Computed values

- Cu3Sr2O5 (space group Cmmm, No. 65): PBEsol+DMFT largest lasting magnetic moment of any d shell in the paramagnetic regime 0.344 μ_B, maximum equal-time d-shell moment 0.907 μ_B, quasiparticle mass renormalisation 3.127
- Be3Mg2STe4 (space group R3m, No. 160): GGA-PBEsol effective mass of electrons 0.28 m₀